PBEsol ΔSCF on r²SCAN+rVV10 geometries predicts that an N atom (bonded to 2 C and Si, and to Hf of the surface) of intact adsorbed SiH3(NMe2) on amorphous HfO2 with 6.7 OH per nm² (coverage 0.84 per nm²) (remark: its lab check passed, but had no case like this; one small patch, and a learned potential made the glass) has an EB(N 1s) (adsorbate-free surface E_vac = 0, calibrated to one experimental line) of 403.96 eV. PBEsol ΔSCF on r²SCAN+rVV10 geometries predicts that a surface N atom (bonded to 2 H and Si, and to Si of the adsorbate; donating an H bond to N; level with the adsorbate-free surface's top heavy atom; one of 2 alike) beside intact adsorbed SiCl4 on NH2/NH-terminated β-Si3N4(10-10) with 4.5 NH2 nm⁻² and 4.5 NH nm⁻² (θ = 0.76 nm⁻²) (remark: its lab check passed, but had no case like this) has an EB(N 1s) (adsorbate-free surface E_vac = 0, calibrated to one experimental line) of 403.32 eV and a nitrogen 1s core-electron binding energy shift (ΔCEBE) from the same level in the substrate of 1.84 eV. RPBE ΔSCF on r²SCAN+rVV10 geometries predicts that a surface N atom (bonded to 5 Ti, and to Al of the adsorbate; level with the adsorbate-free surface's top heavy atom) beside the adsorbed product of the step AlMe3 → AlMe2* + Me* on clean TiN(100) (θ = 0.86 nm⁻²) (remark: its lab check passed, but had no case like this; the program warned about the relaxation's electronic state; the product may have lower forms) has a N 1s BE (vs. EF, one-point calibration to experiment) of 397.16 eV and a nitrogen 1s core-electron binding energy shift (ΔCEBE) from the same level in the substrate of -0.06 eV. HSE06 ΔSCF on r²SCAN+rVV10 geometries predicts that an N atom (in N2, which has no bond to the surface; bonded to N; one of 2 alike) of reacted N2O (split into N2 (with no bond to the surface) and O (on Si)) on Si(100)-2×1 surface saturated with H–Si–Si–NH2 dimers, all oriented the same way within a row (θ = 0.85 nm⁻²) (remark: other products may be lower; less sure, as electrons probably drifted into a level that the hole pulls down; a charge-transfer final state, so the main line may lie higher) has an EB(N 1s) (adsorbate-free surface E_vac = 0, calibrated to one experimental line) of 406.05 eV. RPBE ΔSCF on r²SCAN+rVV10 geometries predicts that a surface N atom (bonded to 4 Ta, and to Si of the adsorbate; 0.3 Å above the adsorbate-free surface's top heavy atom) beside reacted SiH3Cl (split into SiH2 (on N and Ta), H (on Ta) and Cl (on Ta)) on clean, distorted cubic TaN(100) surface (θ = 0.65 nm⁻²) (remark: its lab check passed, but had no case like this; the thin slab distorts; the surface is metastable, as it has a lower form; the slab is probably too thin, so it may be 0.4 eV off; other products may be lower) has a N 1s BE (vs. EF, one-point calibration to experiment) of 397.86 eV and a nitrogen 1s core-electron binding energy shift (ΔCEBE) from the same level in the substrate of -0.59 eV. r²SCAN ΔSCF on r²SCAN+rVV10 geometries gives an N atom (bonded to 2 C and Si; one of 2 alike) of intact adsorbed SiH2(NEt2)2 on clean Ru(0001) surface (θ = 0.63 nm⁻²) (remark: its lab check passed, but had no case like this; at best metastable, as a reacted form is lower) a N 1s BE (vs. EF, one-point calibration to experiment) of 398.34 eV. r²SCAN ΔSCF on r²SCAN+rVV10 geometries gives an N atom (in C2H6NSb; bonded to 2 C and Sb) of the adsorbed product of the step O-Sb(NMe2)2* + H → O-Sb(NMe2)* + HNMe2 (earlier: Sb(NMe2)3 binds at O-H and loses NMe2 as HNMe2) on α-cristobalite SiO2(101) surface with 4.9 single silanol groups per nm² (θ = 0.61 nm⁻²) (remark: its lab check passed, but had no case like this; the product may have lower forms; less sure, as electrons probably drifted into a level that the hole pulls down) an EB(N 1s) (adsorbate-free surface E_vac = 0, calibrated to one experimental line) of 403.68 eV.